Simulation summary

Y2Ga3N5 (space group Imm2)
functional: PET-MAD-S 1.6 (machine-learned potential)
lowest zone-center optical phonon frequency (negative if imaginary): 107.7 cm⁻¹

Sc2SbSe (space group P4/mmm, No. 123)
functional: TM
E_form: -1.31 eV atom⁻¹

Ca3SeO6 (space group R-3, No. 148)
functional: DFT (PBEsol)
calculated E_g: 2.99 eV

Ga2ScLa (space group P4/mmm, No. 123)
functional: r2SCAN+SOC
E_form: -0.65 eV atom⁻¹

Ag2Ca2SeTeF2 (space group P4mm, No. 99)
functional: DFT (PBEsol)
remark: doubtful
static k value: 18.1

ordered AgZnAl0.5Ga0.5Se3 (space group P1, No. 1)
functional: HSE06 hybrid DFT
average volume per atom: 24.4 A^3/atom

WTa4 (space group R-3m, No. 166), -3% uniaxial strain along [11-20]
functional: r2SCAN+SOC
electronic density of states near the Fermi level (within about 0.2 eV): 1.032 states/eV per atom
uniaxial stress (+ tensile, − compressive): -5.991 GPa

Sr2CAs2ClBr (space group Cm), -1.5% uniaxial strain along [010], other dimensions held
functional: DFT (PBEsol)
remark: without LO-TO splitting
top zone-centre optical mode: 1099 cm⁻¹